{"compound": "lutetium iodide", "space_group": "No. 148", "method": "r²SCAN+D4", "net spin moment [Bohr magnetons per atom]": 0.00}
{"compound": "LaTa₂Si₂C", "space_group": "No. 123", "method": "DFT (r2SCAN)", "E_f [eV/atom]": -0.66}
{"compound": "LaRh₄Sn₁₂ intermetallic", "space_group": "No. 204", "method": "DFT (LDA)", "density ρ [g cm⁻³]": 8.30, "electronic density of states at the Fermi level N(EF) [per eV per atom]": 0.58}
{"compound": "SrCaFe2O5", "space_group": "C2", "method": "PBE+U", "net spin moment [Bohr magnetons per atom]": 0.00}
{"compound": "YAsOSe₂", "space_group": "No. 15", "method": "DFT (r2SCAN)", "density ρ [g cm⁻³]": 5.09, "formation energy with respect to competing phases [meV per atom]": 4, "atomization energy per atom [eV/atom]": 4.75}
{"compound": "BaPbP₂Se₆", "space_group": "No. 7", "method": "hybrid DFT (HSE06)", "calculated minimum vertical gap between the valence and conduction bands [eV]": 2.79}
{"compound": "Hf3Pd2Si3", "space_group": "Cmcm", "method": "DFT (PBE)", "net spin moment [Bohr magnetons per atom]": 0.00}
{"compound": "NbW₉ intermetallic", "space_group": "No. 123", "method": "DFT (r2SCAN)", "E_f [eV/atom]": -0.02}
{"compound": "GdIn intermetallic", "space_group": "No. 123", "method": "DFT (r2SCAN)", "largest atomic magnetic moment [μ_B]": 7.42, "μ0M [T]": 0.00, "abs(P(EF)) [%]": 0.0, "energy advantage of parallel spin alignment over the best alternative arrangement [meV per magnetic atom]": -26}
{"compound": "NaBeAlP2", "space_group": "P21/m", "method": "hybrid DFT (HSE06)", "volume [Å^3/atom]": 17.8}
{"compound": "scandium platinum silicide ScPt₂Si", "space_group": "No. 62", "method": "DFT (r2SCAN)", "net spin moment [Bohr magnetons per atom]": 0.00}
{"compound": "uranium iridium silicide U₃Ir₂Si₄", "space_group": "No. 189", "method": "DFT (r2SCAN)", "density ρ [g cm⁻³]": 11.66, "formation energy with respect to competing phases [meV per atom]": 15, "atomization energy per atom [eV/atom]": 6.20, "electronic density of states at the Fermi level N(EF) [per eV per atom]": 0.66}